Computed values

| Compound | Case | Method | Remark | Overall barrier height (greatest energy of any state above any preceding one, desorption steps included) [eV] |
|---|---|---|---|---|
| hydroxylated α-cristobalite SiO2(101) (4.9 OH/nm², single silanols) | etch step (*O)3SiF + HF(g) + H2O(g) → (*O)2SiF2 + *OH + H2O(g) (HF breaking the Si-O back bond, with H2O as the proton's relay; biaxially strained by +2%), periodic slab with a lateral area of 1.70 nm² | RPBE//r²SCAN+rVV10 | r2SCAN+rVV10 missed its lab check on barriers; a better way to the gas may need less; a higher saddle may lie on the way; a lower path may exist | 1.49 |